Calculated properties

At the HSE06+D3 level, a two-dimensional crystal of HfPtS3Se (#6) (1 monolayer) shows an effective mass of electrons of 0.36 mₑ.

According to mBEEF, Fe4TeSe3S4 (#8) has an effective mass of electrons of 1.57 mₑ.

At the r²SCAN+D3(BJ) level, a two-dimensional crystal of Sn3S5Se (#157) (1 monolayer) shows an effective mass of electrons of 0.37 mₑ.

According to r²SCAN+D3(BJ)-ATM, Li3AcAsP (#12) (remark: doubtful) has an effective mass of electrons of 0.33 mₑ.

According to rVV10, a two-dimensional crystal of HRhS2 (#31) (1 monolayer) (remark: doubtful) has an effective mass of electrons of 0.17 mₑ.

According to HISS, CaPS3 (#148) has an effective mass of electrons of 0.84 mₑ.

According to LMBJ, Pb4Mg2Ge2SeS7 (Fmm2) has an effective mass of electrons of 0.24 mₑ.

At the optB86b-vdW level, V2MnBr6 (#12) (remark: not the ground state; doubtful: the gap is so narrow that the bands may be inverted) shows an effective mass of electrons of 1.87 mₑ.